First-principles data

HfSn2S6 [C2/m], nanosheet, 2 layers / PBE+D3(BJ) / cleaving energy 0.34 J/m2
ordered In0.5Ga0.5O [R3m], nanosheet, 3 layers / PBE+D3(BJ) / cleaving energy 0.49 J/m2
NaSbSeTe [Pmn21], nanosheet, 1 layer / DFT-LDA (remark: doubtful) / cleaving energy 0.46 J/m2
ordered In0.75Ga0.25Se0.75S0.25 [Cm], nanosheet, 2 layers / SevenNet-l3i5+D3(BJ) (machine-learned potential) / cleaving energy 0.28 J/m2
MoSn2S6 [R-3], nanosheet, 2 layers / rev-vdW-DF2 (remark: doubtful: the cells may differ in a second way, such as a distortion that only some of them made, so their differences needn't come from the stated change) / cleaving energy 0.26 J/m2
CdI2-type HfSe2, nanosheet, 2 layers / optB88-vdW / cleaving energy 0.40 J/m2
In3Ga3Se4Te2 [Cm], nanosheet, 2 layers / PET-MAD-S 1.6+D3(BJ) (machine-learned potential) / cleaving energy 0.29 J/m2
BiSb3Se3Te3 [Cm], nanosheet, 2 layers / SevenNet-l3i5+D3(BJ) (machine-learned potential) / cleaving energy 0.41 J/m2
ordered In0.5Ga0.5Se [P3m1], nanosheet, 2 layers / PET-OMat-S+D3(BJ) (machine-learned potential) / cleaving energy 0.34 J/m2
MoReS4 [Cm], sheet, 1 layer / DFT-LDA / cleaving energy 0.40 J/m2
ordered WS1.5Se0.5 [Cm], nanosheet, 3 layers / rev-vdW-DF2 / cleaving energy 0.39 J/m2
Sc2SeTe2 [R-3m], sheet, 1 layer / optB86b-vdW / cleaving energy 0.39 J/m2